Crystal & Space group & System & Method & Remark & Result \\
\hline
V2PdNi3 & P4/mmm & - & PBEsol & without LO-TO splitting & highest phonon wavenumber at q = 0 (without LO–TO splitting) 297 cm^-1 \\
TaRhNi$_{4}$ intermetallic & F$\bar{4}$3m & (111) in-plane biaxial strain of +1% & r2SCAN & - & density of electronic states g(E) within roughly 0.2 eV on either side of the Fermi level 1.041 states/eV per atom; strain energy per atom 3.332 meV atom⁻¹; average in-plane stress (σ$_{xx}$ + σ$_{yy}$)/2 (tensile > 0) 4.331 GPa \\
calcium iridium oxide Ca$_{6}$IrO & P$\bar{3}$1m & - & HSE06 & without LO-TO splitting & highest phonon wavenumber at q = 0 (without LO–TO splitting) 251 cm^-1 \\
B$_{3}$N$_{2}$P$_{2}$Sb & P3m1 & - & HSE06 & - & calculated E$_{gap}$ 0.00 eV \\
Mn$_{2}$NiMg$_{3}$ intermetallic & P4/mmm & - & PBEsol+SOC & - & magnetization M 1.07 μB per atom \\
Ta$_{3}$Co$_{5}$ intermetallic & Cmmm & - & LDA (VWN) & - & calculated E$_{gap}$ 0.00 eV \\
LaNi4Pb & Cmmm & - & MACE-MPA-0 (machine-learned potential) & - & formation enthalpy -0.18 eV per atom \\
ClI$_{2}$Na$_{3}$ & Imm2 & - & MACE-MPA-0 (machine-learned potential) & doubtful: it relaxed to a cell whose proportions differ from the given one's by over 8% & lowest optical phonon frequency at Γ (imaginary shown as negative) 34.32 cm^-1 \\
barium yttrium cobalt phosphide BaYCo$_{4}$P$_{4}$ & P4/mmm & at p = 3 GPa & MACE-MPA-0 (machine-learned potential) & - & G$_{Hill}$ 55.46 GPa; Young's modulus (Voigt–Reuss–Hill average) 141.9 GPa; stiffness matrix element C11 217.8 GPa; stiffness matrix element C12 61.48 GPa; stiffness matrix element C13 79.91 GPa; stiffness matrix element C33 119.3 GPa \\
NpO$_{5}$Te & - & two-dimensional (2D) nanosheet & PBEsol+U+D3(BJ) & - & magnetization M 0.14 μB per atom \\
NiAs-type AlP & P6$_{3}$/mmc & (11$\bar{2}$0) in-plane biaxial strain of -0.75% & r2SCAN & - & (11$\bar{2}$0) out-of-plane strain 0.514 % \\
tetragonal Ti2SiSbTe2 & P-4m2, No. 115 & at the lattice parameters of Ti2SiAsTe2 & r2SCAN+D3(BJ) & - & average distance from each atom to its closest neighbor 2.703 Å; mean bond length between the Sb site and its 8 nearest neighbours 2.635 Å \\
WCoNi2Ge2 & P4mm & on the lattice of WPdNi2Ge2 & r2SCAN & - & calculated E$_{gap}$ 0.00 eV \\
MnCu4Hg5 & P4/mmm & -1.2% biaxial strain in the (001) plane & PBEsol+DMFT & - & largest local d moment surviving at long times in the paramagnet 3.564 μB; maximum instantaneous local moment of a d shell 3.664 μB \\
C$_{4}$CrSiTi$_{2}$ & P3m1 & - & v2-sregTM & - & density of electronic states g(E) within roughly 0.2 eV on either side of the Fermi level 0.192 states/eV per atom; spin polarisation of the electronic states near the Fermi level -19.96 %; max. atomic spin moment m$_{s}$ 1.888 μB \\
C$_{3}$CoNP$_{2}$Sr$_{3}$ & Pm & - & HSE06 & doubtful & hole effective mass m$_{h}$* harmonically averaged over directions 1.204 m_0 \\